clean Ru(0001) surface, reaction Hf(NMe2)4 → Hf(NMe2)3* + NMe2* (Hf(NMe2)4 = tetrakis(dimethylamido)hafnium) at a full inhibitor layer of methanethiol (bound by MeSH → CH3S* + ½ H2; 6.3 per nm²), in-plane cell area 1.57 nm², pressure of the gas 10 Pa by transition-state theory on optB88-vdW//r2SCAN+rVV10 (remark: not checked against measurements; an unconfirmed saddle; the inhibitors move aside, over an unknown barrier; with estimated vibrations) → base-10 logarithm of the unimolecular rate constant from the adsorbed state in s⁻¹ at 250 °C -14.0
loss of a neutral Au atom on electron ionization of gaseous Au(N2) to leave N2⁺ and 2 free electrons by PBE0-D3(BJ)//ωB97X-D3(BJ) (remark: not checked against measurements) → thermochemical threshold at 0 K 15.77 eV
SiGe (F-43m) with Ga on 3.7% of the Ge sites (8.7×10²⁰ cm⁻³), ordered alloy, periodic array of neutral dopants, at the undoped r2SCAN lattice, no spin-orbit coupling by DFT-r2SCAN (remark: not checked against measurements) → zone-folding-corrected Fermi velocity ratio vF(doped)/vF(undoped band) 1, Fermi-surface spectral weight of the unfolded band 94 %, Ga character of the band at the Fermi surface 5.3 %, pre-doping band weight on the replaced atom at EF 2.2 %
bare (0001) surface of α-Al2O3, C atom (in CH3Cl2Si; bonded to 3 H and Si) of reacted SiMeCl3 (split into CH3Cl2Si (on Al and O) and Cl (on Al)), coverage 0.73 × 10¹⁴ cm⁻² by PBEsol ΔSCF on r2SCAN+rVV10 geometries (remark: not checked against measurements; other products may be lower) → core-level C 1s binding-energy shift (relative to C bonded to 3 H and Si in gaseous SiMeCl3) -1.85 eV
Si–N bond rupture upon H3PO4 attack on the silicon nitride model compound Si(NH2)F2-NH2 in aqueous media, 3 extra explicit H2O, [etchant] = 1 M, associative pathway by PBE0-D3(BJ)/SMD//B3LYP-D4 (remark: this method missed its lab check; the change with temperature is unreliable; ωB97M-V's Si-N barriers are far below those from measured etch rates) → lg(k/s⁻¹) per bond from Eyring theory at 80 °C and c(etchant) = 1 mol/L 4.5, lg(k/s⁻¹) per bond from Eyring theory at 160 °C and c(etchant) = 1 mol/L 6.3
gaseous YCl3(AsH3), name: (arsine)trichloroyttrium by ωB97M-V//ωB97X-D3(BJ) (remark: not checked against measurements) → adiabatic ionization energy 9.64 eV, EA (vertical) 0.28 eV, adiabatic electron affinity (AEA) 0.95 eV, anion vertical detachment energy 1.34 eV
amorphous gallium zinc oxide with an atomic Ga:Zn ratio of 1:5, Ga atom (bonded to 4 O; 3.23 Å from the defect) at interstitial H (charge -1; as H on metal; nearest metals Zn at 1.7 Å, Zn at 2.0 Å, Zn at 2.2 Å, Zn at 3.0 Å and Ga at 3.2 Å) by DFT-r2SCAN (remark: such values missed their lab check; a learned potential made the glass; usually not the lowest form at this charge) → gallium-71 quadrupolar coupling C_Q 15.3 MHz, electric field gradient asymmetry parameter 0.20
gas-phase EI fragmentation TaOF + e⁻ → [TaF]⁺ + O + 2e⁻ by CCSD(T)//ωB97X-D3(BJ) (remark: not checked against measurements; a large triples correction) → thermochemical threshold at 0 K 15.54 eV
ScAl7N8 (space group Cm), chromium replacing aluminum, alloy with ordered site occupancy, 2a crystallographic site with 4 adjacent nitrogen atoms, 1.91 Å away on average by G₀W₀@r2SCAN + r2SCAN relaxation energies (remark: less sure for a partly filled d or f shell; an unsure finite-size correction; the carriers may be the host's own; a charge may not be stable; the host's gap may be too narrow; not converged with the cell's size; not checked against measurements) → triple donor level (3+/2+) above Ev 0.42 eV
model SiOCH: methylated a-SiO2, 2.8 Si-CH3 nm⁻², 1.4 OH nm⁻², reaction O-H* + Ti(NMe2)4 → O-Ti(NMe2)3* + HNMe2 (Ti(NMe2)4 = tetrakis(dimethylamido)titanium), in-plane cell area 1.45 nm², pressure of the gas 10 Pa by transition-state theory on r2SCAN+rVV10 (remark: this method missed its lab check on sticking probabilities; an upper limit; no saddle was found; one patch of a glass that a learned potential made; the slab may have a lower form) → base-10 logarithm of the per-site net rate in s⁻¹ at 150 °C, assuming no competing reactions 4.2, base-10 logarithm of the per-site net rate in s⁻¹ at 250 °C, assuming no competing reactions 4.2, base-10 logarithm of the per-site net rate in s⁻¹ at 350 °C, assuming no competing reactions 4.1, base-10 logarithm of the per-site net rate in s⁻¹ at 450 °C, assuming no competing reactions 4.1
amorphous phase of Na2Si2O5, reaction Na-O + H2O → Na-OH + H-O of one molecule with one Na-O bond, at one typical 2.2 Å bond of the attacked NaO6 unit, leaving-group O attached to 1 Si and 3 Na, its other bonds at 93°, 103° and 124° to this one by r2SCAN+rVV10 (remark: a learned potential made the glass; other bonds change too) → zero-point contribution to the precursor-state energy (referenced to the gas-phase molecule and pristine glass) 0.12 eV
baddeleyite-type HfO2, copper replacing hafnium, overall spin moment 2 μB when the defect charge is -1, 1 μB when it is -2, metastable arrangement when it is -2 by DD-r2SCAN (remark: the spin is unsure; such values missed their lab check) → emission bandwidth at 0 K for electron capture by a center of charge -1 0.55 eV
e + Sc(SH)3 → SH + Sc(SH)2+ + 2e (dissociative ionization, gas phase) by PBE0-D3(BJ)//ωB97X-D3(BJ) (remark: not checked against measurements) → thermochemical threshold at 0 K 10.59 eV
wurtzite AlN with Sc on 25% of the cation sites, (0001) film at -3% biaxial strain, one quasi-random Al36Sc12N48 cell, uniform polarization reversal through the layered hexagonal structure by DFT-r2SCAN (remark: the same calculation in r2SCAN+rVV10 missed its lab check; real films switch at far lower fields) → intrinsic switching field from the maximum slope of the energy path, forward 40.9 MV/cm, theoretical intrinsic coercivity from the steepest slope of the polarization-reversal path, backward 40.8 MV/cm
loss of a neutral Rh atom on electron ionization of gaseous Rh(PF3) to leave PF3⁺ and 2 free electrons by PBE0-D3(BJ)//ωB97X-D3(BJ) (remark: not checked against measurements; a ground state's spin is unsure; an atom's spin-orbit lowering may be too small) → thermochemical threshold at 0 K 13.35 eV
Ga-Gd co-doped wurtzite AlN with 12.5% Ga and 12.5% Gd on the cation sites, zero stress, one Al36Ga6Gd6N48 special quasirandom structure (SQS) by DFT (LDA) (remark: the same calculation in r2SCAN+rVV10 missed its lab check) → thickness coupling coefficient kt² 8.1 %
Ta2I10 in solid form, molecular lattice, sp. gr. P-1, primitive-cell Z = 1, hypothetical packing borrowed from the Nb congener by rev-vdW-DF2 (remark: this method missed its lab check on differences between like compounds; melting and decomposition are ignored; the crystal's vibrations may need more k-points; this functional's sublimation energies depend on the pseudopotentials) → log10 of the vapor pressure in Pa at 25 °C -8.4, log10 of the vapor pressure in Pa at 225 °C 1.1, log10 of the vapor pressure in Pa at 275 °C 2.4, log10 of the vapor pressure in Pa at 325 °C 3.4, sublimation temperature T_sub at a vapour pressure of 1 mmHg 538 K
gas-phase dissociation AlMeF2 → AlF2 + CH3 by ωB97M-V//ωB97X-D3(BJ) (remark: not checked against measurements) → bond dissociation energy D_0 3.73 eV
Pd ad-cluster of 6 atoms on Cu(111), most stable flat-lying geometry by r2SCAN+rVV10 → minimum Pd–Pd distance within the cluster 2.68 angstrom, shortest bond length to surface Cu 2.43 angstrom, cluster net charge from Bader analysis -1.02 e, μ_spin(cluster), Hirshfeld 0.0 μB, adhesion energy relative to the free cluster frozen in its supported geometry (positive = bound) 14.30 eV
gas-phase dissociative ionization e⁻ + TaF5(NMe3) → TaF5 + NMe3⁺ + 2 e⁻ by ωB97M-V//ωB97X-D3(BJ) (remark: not checked against measurements) → thermochemical threshold at 0 K 9.20 eV
gas-phase reaction Al(CH2CHCH2)(CH3)2 → AlH(CH3)2 + CH2CCH2 by PBE0-D3(BJ) (remark: a bond opens before this saddle, over an unknown barrier) → transition-state imaginary frequency, given as a positive number 570 cm^-1, r(C···H) of the scissile bond in the transition structure 1.822 angstrom, r(Al···C) of the scissile bond in the transition structure 2.186 angstrom, Al-H bond length in the transition state (forming bond) 1.646 angstrom
clean Ir(111) surface, C atom (bonded to H, O and 2 C) of intact adsorbed AlMe2(OiPr), coverage 0.98 × 10¹⁴ cm⁻² by RPBE ΔSCF on r2SCAN+rVV10 geometries (remark: its lab check passed, but had no case like this; partly dissociated, with a bond stretched by over 18%) → EB(C 1s) (EF = 0, calibrated to one experimental line) 285.63 eV
gas-phase reaction ZrI(OMe)3 → Zr(OMe)3 + I by PBE0-D3(BJ) → r(Zr-I), leaving ligand, reactant geometry 2.777 angstrom, total Wiberg-Mayer bond index to the leaving ligand 0.88, inverse compliance constant of the breaking bond 134 N/m, Bader fragment charge of the leaving ligand before dissociation -0.65 e, vertical bond dissociation energy, electronic energy only 415 kJ mol⁻¹
amorphous In-Ga-Zn-O (In:Ga:Zn = 2:1:2), O atom (bonded to 1 Ga and 3 Zn at 1.94 to 2.07 Å), no defects, quench #3 by DFT-r2SCAN (remark: such values missed their lab check; a learned potential made the glass) → ¹⁷O QCC (C_Q) -1.68 MHz, electric field gradient asymmetry parameter 0.54
Ge(100)(2×1)-Cl, one Cl atop each dimer atom, etch step (*Ge)2(*GeCl)GeCl + Cl(g) → (*Ge)2GeCl2 + *GeCl• (Cl• breaking the Ge-Ge dimer bond), periodic surface cell, 1.28 nm² in area by r2SCAN+rVV10 (remark: this method missed its lab check on barriers; no saddle was found; semilocal DFT tends to lower or remove radicals' barriers) → activation energy from the initial state 0.00 eV
amorphous gallium zinc oxide with an atomic Ga:Zn ratio of 5:1, O atom (neighbours Ga at 1.84 Å (which has 4 O), Ga at 1.91 Å (3 O), Ga at 1.96 Å (5 O); 3.35 Å from the defect) at an O vacancy holding one H (charge -1; as H on metal; the missing O was bonded to 3 Ga; nearest metals Ga at 1.6 Å, Ga at 1.8 Å, Ga at 2.1 Å, Ga at 3.4 Å and Ga at 3.4 Å) by LAK on r2SCAN geometries (remark: such values missed their lab check; a learned potential made the glass; metals trap two of the electrons, and in HSE06 such forms are almost never as stable as charge +1) → ¹⁷O QCC (C_Q) 4.83 MHz, electric field gradient asymmetry parameter 0.32
amorphous phase of Al2SiO5, reaction Al-O + H2O → Al-OH + H-O of one molecule with one Al-O bond, at a typical 1.81 Å bond making Al–O–Al angles of 110° and 115°, target Al bonded to 4 O, leaving O to 3 Al by PBE0-D3(BJ) on r2SCAN+rVV10 geometries (remark: barely checked against measurements; a learned potential made the glass; other bonds change too; probably about 0.2 eV too low, to judge by coupled cluster on molecules; the search is unsure in glasses with a metal; includes the molecule's move from another atom, where it may react more easily; the attacked bond doesn't fully break) → activation energy Ea from the lowest-energy pre-reaction state at the bond 2.22 eV
Co_2 on fully CH3-terminated Si(111) (one CH3 on each top Si atom), most favorable adsorption geometry found, cluster unreacted with the surface by r2SCAN+rVV10 (remark: this method missed its lab check; may include a change of the surface itself; an atom lies within the surface; a much lower form may have been missed; the flat form isn't level; the reference is hcp Co, though this method puts fcc lower) → formation energy per atom relative to the bulk metal 1.44 eV
zincblende GaN with 12.5% Sc cation substitution, zero stress, one Ga42Sc6N48 special quasirandom structure (SQS) by HSE06 on r2SCAN+rVV10 geometries (remark: this method missed its lab check) → theoretical electronic band gap (counting any defect levels) 3.39 eV
gaseous WF3(OH)⁻, doublet, anion of: trifluoro(hydroxo)tungsten by ωB97X-D3(BJ) → stockholder (Hirshfeld) charge on W 0.17 e, Hirshfeld q_min(F) -0.35 e, highest net charge on an individual fluorine atom from Hirshfeld population analysis -0.27 e, Hirshfeld charge of the hydroxo ligand -0.22 e, integrated spin density on the W atom (Hirshfeld partitioning) 0.86, lowest Hirshfeld spin population among the fluorine atoms 0.00
c-C5(ads) → CCCCC(ads) on Mo(110), ring-C5: a ring of bare carbon atoms by rev-vdW-DF2 (remark: not checked against measurements) → energy change of the surface reaction, each species adsorbed on its own -1.26 eV
monoclinic (P21/c) Hf0.5Zr0.5O2 with Cd on 6.25% of the cation sites and compensating vacancies on 3.12% of the O sites, stress-free, one quasi-random Hf15Zr15Cd2O62 cell by DFT-HSE06 (remark: not checked against measurements) → theoretical electronic band gap (counting any defect levels) 5.17 eV